formula & space group & method & shear modulus (Hill average) [GPa] & Young's modulus (Hill average) [GPa] & energy relative to the P63/m structure [meV/atom] & Poisson's ratio (Hill average) & Vickers hardness (empirical estimate) [GPa] & longitudinal speed of sound in a polycrystal [km/s] & measured \\
\hline
willemite-II Si3N4 & I-43d & non-SCC DFTB (tight binding) & 148.1 & 389.0 & 18.68 & 0.313 & 22.37 & 12.47 & Si3N4 (phase not stated): Young's modulus 304 GPa (300 K), Poisson's ratio 0.25 (ceramic, 298 K, hot-pressed), longitudinal speed of sound 10607 m/s, or 10.607 km/s (ceramic); Si3N4 (β, P63/m): shear modulus 123 GPa, Knoop hardness 1600 kgf/mm² \\